First-principles data

elementary step SiH2Cl* + * → SiHCl* + H* on Ru(0001)
functional: RPBE//rev-vdW-DF2
activation barrier from the adsorbed reactant: 0.39 eV

surface reaction C2H4_ads → CH2CH_ads + H_ads on Mo(110) with 8.0 × 10¹⁴ cm⁻² of preadsorbed O, 1.12 nm² cell
functional: r2SCAN+rVV10//rev-vdW-DF2
remark: the same calculation in rev-vdW-DF2 missed its lab check on clean surfaces' barriers; the layer rearranges into a higher form than its reference, and a lower one may exist
activation barrier from the adsorbed reactant: 0.78 eV
reverse activation barrier from the separately adsorbed products: 0.69 eV
energy of the transition state less that on the clean surface, both relative to the gas: 0.87 eV

elementary step BHCl* + * → BH* + Cl* on Rh(211)
functional: r2SCAN+rVV10//rev-vdW-DF2
remark: the same calculation in rev-vdW-DF2 missed its lab check; the slab's lower magnetic state isn't used
activation barrier from the adsorbed reactant: 0.24 eV